Calculated properties

amorphous In-Zn mixed oxide with a molar In-to-Zn ratio of 2:1, O atom (of a hydroxyl; neighbours Zn at 2.06 Å (which has 4 O), In at 2.19 Å (6 O); H at 0.995 Å; 1.0 Å from the defect) at interstitial H (charge -1; as a hydroxyl; nearest metals Zn at 2.4 Å, In at 2.8 Å, In at 2.9 Å, In at 3.0 Å and In at 3.1 Å) by r²SCAN ΔSCF (remark: a learned potential made the glass; metals trap two of the electrons, and in HSE06 such forms are almost never as stable as charge +1; without the cell's charged background, about 0.2 eV higher per unit of positive charge) → ΔBE(O 1s) relative to the O mean in the defect-free film 1.12 eV
COOH/Rh(100) adsorption system by rev-vdW-DF2 → smallest bond length between O of the adsorbate and Rh of the surface 2.16 Å, smallest bond length between C of the adsorbate and Rh of the surface 2.09 Å, maximum O-C bond length within the adsorbate 1.35 Å, d(O–H) in the adsorbate 0.98 Å